{"formula": "V₅Mo₄", "sg": "No. 164", "xc": "r2SCAN", "mass density [g cm⁻³]": 8.306, "average nearest-neighbor distance [angstrom]": 2.616, "length of lattice vector a [angstrom]": 4.315, "c [angstrom]": 7.917, "average first-shell bond length around the V site [angstrom]": 2.794}
{"formula": "Ca₂ZnSb₂", "sg": "No. 12", "xc": "MACE-MPA-0 (machine-learned potential)", "mean atomic volume [A^3/atom]": 27.7}